{"formula": "PbO", "sg": "Pmn21", "xc": "r2SCAN+rVV10", "stiffness coefficient c44 [GPa]": 8.2, "stiffness coefficient c55 [GPa]": 5.7, "stiffness coefficient c66 [GPa]": 6.9}